Computed values

When monoclinic BiKO2 (C2/c) is calculated with r2SCAN+rVV10, the density is 6.31 g/cm³, the energy above competing phases is -58 meV/atom and the cohesive energy is 3.84 eV/atom.

When MnCoAs (P-62m) is calculated with r²SCAN, the density is 7.95 g/cm³, the energy above competing phases is 50 meV/atom, the cohesive energy is 3.89 eV/atom and the states at Fermi level is 0.47 per eV per atom.

We ran r2SCAN+rVV10 with independent particles and HSE06's gap on monoclinic SnCa5Br6 (C2/m) (gap: HSE06, wavelength: 589, thickness: 500) and found that its electronic permittivity by independent particles is 4.71.

We ran r2SCAN+rVV10 on orthorhombic SnMn4Cs2Te3 (Amm2) and found that its formation energy is -0.65 eV per atom.

When zincblende cobalt(II) oxide (F-43m) (transition: Néel) is calculated with r2SCAN linear response, the Curie-Weiss temperature by linear response is -568 K, the magnon bandwidth by linear response is 65 meV and the magnon speed by linear response is 19.0 km/s. As measured, CoO (Fm-3m) has a Curie-Weiss temperature of -330 K (fcc magnetic ion lattice).

We ran r²SCAN on orthorhombic Li3RbBr4 (Pmn2_1) and found that its volume is 29.9 Å³ per atom.

We ran r²SCAN on monoclinic Sc7Mn2S10 (C2/m) and found that its density is 3.54 g/cm³, its energy above competing phases is 44 meV/atom, its cohesive energy is 5.32 eV/atom and its states at Fermi level is 0.38 per eV per atom.

We ran r²SCAN on orthorhombic VUN3 (Pnma) and found that its largest atomic moment is 1.08 μB, its magnetisation is 0.42 T, its size of the spin polarisation at Fermi level is 90 % and its lead of parallel spins over the best other order is 20 meV per magnetic atom.